Calculated properties

[r²SCAN+rVV10] Na/Mo(110) (single adatom): distance to the nearest Mo atom (at the easiest hop's saddle) = 3.10 Å, height above the clean surface's outermost atom (at the easiest hop's saddle) = 2.82 Å, Bader charge (at the easiest hop's saddle) = 0.81 e, magnitude of its Hirshfeld spin moment (at the easiest hop's saddle) = 0.00 μB